When the nitrogen-yttrium pair (N_O–Y_Zr) in monoclinic ZrO2 in #14 (charge +3, spin 1/2, on the O site with 3 Zr at a mean 2.09 Å, about C1 symmetry, nucleus: N with 2 O at 1.34 to 1.36 Å and 2 Zr at 2.42 to 2.62 Å, part of the defect and with the most spin) is calculated with DD-PBE0 on HSE06 geometries, the isotropic ¹⁴N hyperfine coupling a is 37.9 MHz, the axial ¹⁴N hyperfine coupling b (A∥ = a + 2b) is 39.5 MHz, the quadrupole coupling eQVzz/h of ¹⁴N is 4.94 MHz and the net spin on the atom (in its Voronoi cell) is 0.636 electrons.